First-principles data

formula  space group  functional  result
BaNiSb  P213  r2SCAN+rVV10  density of states at the Fermi level with spin-orbit coupling 0.47 per eV per atom
Ac3CuMn2O9  P-3m1  r2SCAN+U  density of states at the Fermi level with spin-orbit coupling 0.07 per eV per atom
La3Zr7Ir4  C2/m  r2SCAN  density of states at the Fermi level with spin-orbit coupling 0.88 per eV per atom; cohesion energy calculated with SO coupling 6.02 eV per atom
Ba4EuPt3O12  C2/m  r2SCAN  density of states at the Fermi level with spin-orbit coupling 0.31 per eV per atom
ScHf2Ni4Ge4  Immm  r2SCAN  density of states at the Fermi level with spin-orbit coupling 0.54 per eV per atom
V12Ga3Sn  Pmmm  r2SCAN  density of states at the Fermi level with spin-orbit coupling 0.96 per eV per atom
Mn2RhPt  I4/mmm  r2SCAN  density of states at the Fermi level with spin-orbit coupling 0.98 per eV per atom; cohesion energy calculated with SO coupling 4.80 eV per atom
Ta14VW  Cmmm  r2SCAN  density of states at the Fermi level with spin-orbit coupling 1.07 per eV per atom; cohesion energy calculated with SO coupling 7.35 eV per atom
Ni3Au2Ga2  R-3m  r2SCAN  density of states at the Fermi level with spin-orbit coupling 0.55 per eV per atom
SnTaSe2  C2  r2SCAN  density of states at the Fermi level with spin-orbit coupling 0.35 per eV per atom
Zr2Mo3Ir  P63/mmc  r2SCAN  density of states at the Fermi level with spin-orbit coupling 0.81 per eV per atom
RuPt2  Cmcm  r2SCAN  density of states at the Fermi level with spin-orbit coupling 1.08 per eV per atom; cohesion energy calculated with SO coupling 5.45 eV per atom
SrYIr4  F-43m  r2SCAN  density of states at the Fermi level with spin-orbit coupling 0.93 per eV per atom
La2Mg4IrCu  Amm2  r2SCAN  density of states at the Fermi level with spin-orbit coupling 0.50 per eV per atom; cohesion energy calculated with SO coupling 3.44 eV per atom
Y3Pt2  P4/mbm  r2SCAN  density of states at the Fermi level with spin-orbit coupling 0.56 per eV per atom; cohesion energy calculated with SO coupling 5.60 eV per atom
K2Np2TiS6  C2/m  r2SCAN+rVV10  density of states at the Fermi level with spin-orbit coupling 0.36 per eV per atom